At the r2SCAN-D4//ωB97X-D3(BJ) level, the gas-phase dissociative ionization e⁻ + n-C4F9 → 1-C4F8 + F⁺ + 2 e⁻ (parent molecule: nonafluorobutyl radical) (remark: not checked against measurements) shows a 0 K thermochemical threshold energy of 20.17 eV.
At the r2SCAN with HSE06 band edges level, a K-on-In substitution (K$_\text{In}$) in rhombohedral ZnInGaO$_{4}$ (indium gallium zinc oxide) (R3m) (remark: a further charge may be stable) shows a highest stable charge q of 0.00 e and a lowest stable defect charge state of -2 e.
At the r2SCAN + T-matrix and Boltzmann transport level, a Sr-on-Mg substitution (Sr$_\text{Mg}$) in MgO (magnesia) (neutral) (remark: this method missed its lab check) shows a k$_{L}$ (300 K, defect conc. 1e17 cm⁻³) of 53.7 W m-1 K-1, a lattice thermal conductivity (LTC) with 1 × 10^18 defects/cm^3 at T = 300 K of 53.4 W m-1 K-1, a κ$_{lat}$(300 K) at a defect concentration of 1×10¹⁹ cm⁻³ of 50.9 W m-1 K-1, a phonon thermal conductivity at 300 K and a defect density of 1 × 10²⁰ cm⁻³ of 39.3 W m-1 K-1 and a lattice part of the thermal conductivity at 300 K with 1 × 10²¹ defects per cm³ of 18.9 W m-1 K-1.
According to DFT (r2SCAN), interstitial Ta in cubic Y2O3 (Ia-3) (remark: the spin is unsure; a lower state may be missing) has an unpaired electron count at charge +5 of 0.0, an unpaired electron count at charge +4 of 1, an unpaired electron count at charge +3 of 2, an unpaired electron count at charge +2 of 3, an unpaired electron count at charge +1 of 2 and an unpaired electron count at charge 0 of 1.
According to r2SCAN ΔSCF on HSE06 geometries, an O atom (bonded to 3 Al at 1.73 to 1.88 Å; 3.7 Å from the defect's centre; 5.4 Å into the amorphous Al2O3 from the interface) at an O vacancy (charge 0; 4.4 Å into the amorphous Al2O3 from the interface) in a stack of Al$_{2}$O$_{3}$ on SiO$_{2}$ (both amorphous) (remark: atoms' shifts narrowly missed their lab check; one small model of the interface; includes a wider rearrangement of the stack; atoms move off their sites) has an O 1s core-level shift (CLS) referenced to the same atom in the defect-free cell of 0.74 eV.
According to PBEsol with a finer k-mesh on r2SCAN+rVV10 geometries, tetragonal (P4mm) BaTiO$_{3}$(001) sandwiched between SrO-terminated SrRuO$_{3}$(001) electrodes under short-circuit conditions (17 cation planes thick, ending in TiO2, cubic perovskite SrRuO3 strained to fit the film, abrupt single-domain model) (remark: the same calculation in HSE06 missed its lab check; a band edge may be pinned at the Fermi level) has an n-type SBH (polarization away from the interface) of 0.84 eV, a Φ$_{n}$ (P pointing toward the interface) of 0.20 eV, a hole SBH at the interface on the tail side of the polarization vector of 0.96 eV and a hole barrier height for polarization directed toward the interface of 1.61 eV.
At the LC-ωPBE-D3(BJ)/SMD//B3LYP-D4 level, the oxidation of the Si–H bond in Si(OH)$_{3}$-H by peracetic acid in aqueous solution (3 further explicit waters, etchant at 1 mol/L, multistep oxidation) (remark: this method missed its lab check) shows a complexation free energy at 25 °C (reactant complex minus separated reactants) of 13.7 kJ/mol, a Gibbs energy change from the separated reactants to the first intermediate (adduct) at 25 °C of 66.8 kJ/mol, a G$_{rel}$ of the 2nd TS (2 H transfers, T = 25 °C, zero at isolated reactants) of 70.6 kJ/mol, a ΔG of the second intermediate vs. separated reactants (adduct, 25 °C) of 46.8 kJ/mol, a Gibbs energy of the third transition state relative to the separated reactants (H-O forms, Si-H breaks, O-O breaks and 2 H transfers, 25 °C) of 121.2 kJ/mol and a relative Gibbs energy of the post-reaction complex (25 °C, separated reactants as zero) of -441.0 kJ/mol.
At the hybrid DFT (HSE06) level, a defect pair of an O-site vacancy and a F-on-O substitution (V$_\text{O}$–F$_\text{O}$) in polar orthorhombic hafnium dioxide (Pca2$_{1}$) (in its lowest form at each charge) (remark: the supercell may bias an open shell's anisotropy; not checked against measurements) shows a minimum principal component of the elastic dipole tensor for q = 0 (positive = expansive) of -5.3 eV, an intermediate eigenvalue of the elastic dipole tensor in charge state 0 (positive for lattice expansion) of -0.8 eV and a largest principal value of the elastic dipole tensor in charge state 0 (positive for lattice expansion) of 3.2 eV.
According to r2SCAN + SOC + Boltzmann transport with a constant mean free path, hexagonal Be$_{2}$Zr (P6/mmm) (r2SCAN structure) (remark: the same calculation in r2SCAN missed its lab check; the lattice has imaginary phonons at 295 K in one or more functionals) has an apparent carrier concentration from the magnitude of the mean Hall coefficient at 295 K of 4.32 ×10²² cm⁻³ and a Hall-effect mobility at 295 K per nm of carrier mean free path of 1.48 cm2/V·s.
At the DFT (r2SCAN) level, O vacancy with added N near the amorphous SiO$_{2}$/amorphous InGaZnO$_{4}$ interface (0.8 Å into the amorphous InGaZnO4 from interface 1) (remark: one site in one model; a lower structure may be missing; the passivant doesn't stay bonded at the defect; includes a wider rearrangement of the stack; an unsure charge correction; its depth differs with its charge; not checked against measurements) shows a reaction energy of passivation with N$_{2}$ as the atomic reservoir, E$_{F}$ at midgap of amorphous InGaZnO$_{4}$ (negative if exothermic) of 1.09 eV and a passivation energy relative to NH$_{3}$ less 3/2 H$_{2}$, E$_{F}$ at midgap of amorphous InGaZnO$_{4}$ (negative if exothermic) of 2.08 eV.
At the LAK on r2SCAN geometries level, an O vacancy holding one H (charge 0; with one electron trapped on metals) in amorphous In-Ga-Zn-O (In:Ga:Zn = 3:1:2) (remark: not checked against measurements; a learned potential made the glass; such forms are almost never the stable ones; most sites may ionize in a larger cell) shows a square root of the second central moment of the full In, Ga and H EPR hyperfine pattern (mean over 4 sites) of 454.5 mT, a SD of the complete ESR hyperfine pattern from In, Ga and H (minimum of 4 sites) of 65.9 mT, a square root of the second central moment of the full In, Ga and H EPR hyperfine pattern, maximum over 4 sites of 768.5 mT and a spread in overall ESR rms width from combined In, Ga and H hfs (1σ over 4 sites) of 324.2 mT.
According to r2SCAN+rVV10, a parallel bilayer of PtSe2 on ZrS2 in AbC BcA stacking (sites lettered from the bottom, anions in capitals, strained to a common lattice) (remark: not checked against measurements) has a total energy relative to the AbC AbC-stacked bilayer of 16.05 meV per unit cell, a van der Waals gap (distance between facing atomic planes) of 3.135 Å, a Δφ (electrostatic potential in vacuum, above minus below) of 59.1 mV, an interlayer shear mode frequency in the rigid-layer approximation of 13.9 1/cm, a rigid-layer LBM frequency of 31.7 1/cm and an electron transfer between the layers (positive when the upper layer gains electrons) of -1.71 ×10¹² cm⁻².